Computed values

* ordered Sb2Te1.5Se1.5 (space group R3m), temperature: 600, bands: hse06, doping: 20: Boltzmann transport at a constant relaxation time (r2SCAN's bands fitted to HSE06's, with spin-orbit coupling) Seebeck coefficient with 10²⁰ holes per cm³ at 600 K from the bands alone 168 μV/K, conductivity mass with 10²⁰ holes per cm³ at 600 K 0.22 mₑ, complexity factor with 10²⁰ holes per cm³ at 600 K 6.6, peak power factor with holes at 600 K for 10 fs 36.5 μW/(cm K²), peak power factor with holes at 600 K for 10 fs along the best axis 40.9 μW/(cm K²), ratio of the best axis's peak power factor with holes at 600 K to the worst axis's at that doping 1.5